Simulation summary

The reaction Si-CH3 + HBr → Si-Br + CH4 of one molecule with one Si-CH3 bond in hydrogenated amorphous silicon carbide (SiC:H) with 42% H (modelled as Si40C44H60) (at one 1.87 Å bond picked for a low transition state, with the attacked Si bonded to 1 H and 3 C, and the leaving C to 3 H and 1 Si at angles of 107°, 112° and 114° to the bond, with the molecule beside it, before it reacts) was studied in r2SCAN+rVV10 (remark: the glass is a bond-switching model), where its Bader charge on Si at the site of attack equals 2.71 e, its q_Bader(leaving C) equals -0.72 e, its Bader charge of the molecule-derived Br equals -0.13 e and its partial charge (Bader) on the transferred H equals 0.15 e.
Within r2SCAN+rVV10, the reaction Si-Si + H2 → Si-H + H-Si of one molecule with one Si-Si bond in amorphous SiOₓ with x = 1.75 (modelled as Si40O70) (at one 2.37 Å bond picked for a low transition state and for a low product, with the attacked Si bonded to 3 O and 1 Si, and the leaving Si to 3 O and 1 Si at angles of 107°, 110° and 112° to the bond, with the molecule beside it, before it reacts) (remark: the glass is a bond-switching model) is found to have a Bader charge on Si at the site of attack of 2.43 e, a q_Bader(leaving Si) of 2.48 e, a Bader charge on the attacking H atom of the molecule of -0.01 e and a partial charge (Bader) on the transferred H of 0.01 e.